Calculated properties

HSE06 at r2SCAN's lattice predicts that Si on Hf's site next to Sn on Hf's site in monoclinic HfO2 [P21/c] (charge +1, C1 symmetry) has an average Si–O bond length over 4 bonds to the defect Si of 1.652 Å.
HSE06 at r2SCAN's lattice gives a pair made of Zn-site Mg and Ga-site Si (Mg$_{Zn}$–Si$_{Ga}$) in InGaZnO$_{4}$ (IGZO) [#10] (Ga/Zn row ordering, q = +1, point group C1) an average Si–O bond length over 4 bonds to the defect Si of 1.659 Å.